Simulation summary

crystal; symmetry; case; theory; E_surf [J/m^2]
CaCu2P2; I4/mmm; (103) surface; DFT (r2SCAN); 0.43